crystal	symmetry	case	theory	density of states within about 0.2 eV of the Fermi level [states/eV per atom]
Li2BaGa2	I4/mmm	(100) surface, 4.9 Å film	WC	0.547
PtAl2	-	slab cut parallel to the (110) plane, roughly 8 angstroms thick	DFT-PBEsol	0.436
monoclinic CoMoGe2	P21	(100) surface, 14.5 Å thick film	DFT-PBEsol	0.531
orthorhombic TiIrSi2	Pmc21	(110) surface, 8.9 Å thick film	DFT-PBE	0.456